compound, case, method, remark, result
"amorphous SiO2 with 4.1 OH per square nanometre, following O-H* + WCl5 → O-WCl4* + HCl", "reaction WCl4* + H2 → WHCl3* + HCl, surface cell area 1.45 nm², p = 10 Pa", transition-state theory on r2SCAN+rVV10, not checked against measurements; one patch of a glass that a learned potential made; the precursor's own reaction is doubtful; the slab has a lower form, "Arrhenius activation energy for product desorption into the gas phase at 250 °C 0.39 eV; base-10 logarithm of the Arrhenius A factor for release of the gaseous product from the surface, in s⁻¹, at 250 °C 15.3; log10 of the desorption rate constant of the gaseous product in s⁻¹ at 250 °C 11.5"
"hydroxylated (-111) surface of monoclinic HfO2 with terminal and bridging OH coverages of 2.3 and 2.3 nm⁻², respectively", "reaction [C6H5N]H* + Ru(EtCp)2 → [C6H5N]Ru(EtCp)* + EtCpH (Ru(EtCp)2 = bis(ethylcyclopentadienyl)ruthenium) at a full inhibitor layer of aniline (bound by aniline + OH* → C6H6N* + H2O; 4.6 per nm²), 1.31 nm² surface unit cell", r2SCAN+rVV10, "not checked against measurements; from a constrained structure, not a true saddle", "transition-state level, with the zero of energy at the separated reactants 9.92 eV; activation barrier relative to the adsorbed state 10.55 eV"
amorphous Al2O3 with 7.2 OH/nm², "reaction O-H* + Hf(NMe2)4 → O-Hf(NMe2)3* + HNMe2 (Hf(NMe2)4 = tetrakis(dimethylamido)hafnium) at a full inhibitor layer of bis(dimethylamino)dimethylsilane (bound by SiMe2(NMe2)2 + H* → SiC4H12N* + C2H7N; 1.8 per nm²), 1.11 nm² surface unit cell", ωB97M-V//r2SCAN+rVV10, not checked against measurements; one patch of a glass that a learned potential made; the slab has a lower form; the top may be a constrained point on the way into the layer, "transition-state level, with the zero of energy at the separated reactants -0.46 eV"
bare TiN(100) slab, "Mo(CO)6 adsorbed on a full inhibitor layer of pivalic acid (bound by tBuCOOH → C5H9O2* + ½ H2; 3.9 per nm²), less one molecule per cell,, 1.78 nm² surface unit cell", optB88-vdW//r2SCAN+rVV10, not checked against measurements; its electronic state is in doubt, molecular adsorption energy (negative if bound) -0.55 eV